First-principles data

Compound & Space group & Case & Method & Remark & Result & expt. \\
\hline
SrInN & P4/nmm & (100) face, d$_{slab}$ = 5.8 Å & r2SCAN & - & electron affinity 3.43 eV & - \\
Ti4C3O & Cmmm & neutral C vacancy (site 2 of 2), 32-atom cell, from the pure elements & HSE06 & doubtful: it includes the strain energy of another functional's geometry & formation energy 1.05 eV & - \\
Mg$_{2}$CdZnO$_{4}$ & I$\bar{4}$2m & (100) face, d$_{slab}$ = 9.4 Å & r2SCAN+D3(BJ)-ATM & - & surface energy 2.72 J/m² & - \\
γ-InSe & R3m & - & r2SCAN+D3(BJ) & - & lattice constant a 4.023 Å; lattice constant c 25.31 Å; density 5.442 g/cm³; mean distance to the nearest neighbour 2.645 Å; mean spacing of the layers 8.438 Å & a = 4.015 Å (rhombohedral), density = 5.53 g/cm³ (rhombohedral) \\
Hf$_{2}$ZrNi & P4/mmm & (110) face, d$_{slab}$ = 8.9 Å & mBEEF & - & density of states within about 0.2 eV of the Fermi level 0.960 states/eV per atom & - \\
YbNiC$_{2}$ & Amm2 & (010) face, d$_{slab}$ = 4.5 Å & PBEsol & - & surface energy 2.18 J/m² & - \\
anatase TiO$_{2}$ & I4$_{1}$/amd & rhodium substituting for titanium, 1 in every 10 substituted & PBEsol & - & net spin moment of the cell 1 μB; largest spin moment on one atom 0.517 μB & - \\
ZrAuZn$_{2}$ & Fm$\bar{3}$m & - & PET-OMAD-S (machine-learned potential) & - & lowest optical phonon at the zone centre (negative if imaginary) 99.88 cm⁻¹ & - \\